- NiSi2, open step along [11-2] on the (111) surface, fluorite structure, unreconstructed, terrace ending in a whole Si-Ni-Si layer, one layer high, from the vicinal (021) surface with terraces 3.8 Å wide, third lowest-energy edge termination in PBEsol at midway chemical potentials, whose least coordinated atom is Si with 4 neighbours, stoichiometric: DFT-PBEsol (remark: the same calculation in r2SCAN+rVV10 missed its lab check) step formation energy per period 1522 meV, step formation energy per length 230.5 meV/Å
- ruthenium (Ru) (P63/mmc), [0001]-oriented step edge on the (10-10) face, monolayer-high step on the unreconstructed (2-1-10) vicinal surface, 4.0 Å wide terraces with closely spaced top two planes, edge termination second lowest in PBEsol energy, with 5-fold coordinated Ru as its least coordinated atom: r2SCAN+rVV10 on rescaled PBEsol geometries (remark: this method missed its lab check) step formation energy per period 1241 meV, step formation energy per length 291.7 meV/Å
- nickel monoaluminide (NiAl) (Pm-3m), step along [010] on the Al-terminated (100) surface, single-height step on vicinal (301) with 8.6 Å wide terraces, no reconstruction, PBEsol lowest-energy edge at midpoint chemical potentials, minimum coordination number 8 at Al, Al-deficient by 0.5 atoms per repeat unit with respect to the bulk and terraces: RPBE on rescaled PBEsol geometries (remark: the same calculation in r2SCAN+rVV10 missed its lab check; not converged with the slab's thickness or the k-mesh; the unreconstructed terrace may be unstable against steps) step formation energy per period (chemical potentials midway between the pure elements' limits) -67 meV, step formation energy per length (chemical potentials midway between the pure elements' limits) -23.1 meV/Å, step formation energy per period (Ni-rich, at pure Ni's chemical potential) -389 meV, step formation energy per period (Al-rich, at pure Al's chemical potential) 255 meV
- copper (Cu) (Fm-3m), [1-10]-oriented step edge on the (110) face, no reconstruction, monolayer-high, from the (7 7 -1) vicinal surface with 12.5 Å wide terraces: LDA on rescaled PBEsol geometries (remark: the same calculation in r2SCAN+rVV10 missed its lab check; not converged with the slab's thickness or the k-mesh) step formation energy per period 6 meV, step formation energy per length 2.3 meV/Å
- molybdenum (Mo) (Im-3m), [01-1] step (for a miscut toward (111)) on the (211) surface, no reconstruction, monolayer-high, from the (533) vicinal surface with 14.4 Å wide terraces: RPBE on rescaled PBEsol geometries (remark: the same calculation in r2SCAN+rVV10 missed its lab check; not converged with the slab's thickness or the k-mesh; depends on the convention for the terraces' area, here their perpendicular projection) step formation energy per period 303 meV, step formation energy per length 67.6 meV/Å
- Al (Fm-3m), step along [010] on the (100) surface, unreconstructed, one layer high, from the vicinal (501) surface with terraces 10.0 Å wide: DFT-PBEsol (remark: the same calculation in r2SCAN+rVV10 missed its lab check; not converged with the slab's thickness or the k-mesh) step formation energy per period 233 meV, step formation energy per length 58.1 meV/Å
- rhodium (Rh) (Fm-3m), close-packed ledge of type A, with a fourfold microfacet, on (111)-oriented surfaces, no reconstruction, monolayer-high, from the (557) vicinal surface with 13.1 Å wide terraces: DFT-PBEsol (remark: the same calculation in r2SCAN+rVV10 missed its lab check) step formation energy per period 565 meV, step formation energy per length 211.8 meV/Å
- CoSi2, open step along [11-2] on the (111) surface, fluorite structure, unreconstructed, terrace ending in a whole Si-Co-Si layer, one layer high, from the vicinal (132) surface with terraces 7.5 Å wide, second lowest-energy edge termination in PBEsol at midway chemical potentials, whose least coordinated atom is Si with 5 neighbours, stoichiometric: LDA on rescaled PBEsol geometries (remark: the same calculation in r2SCAN+rVV10 missed its lab check) step formation energy per period 1964 meV, step formation energy per length 303.3 meV/Å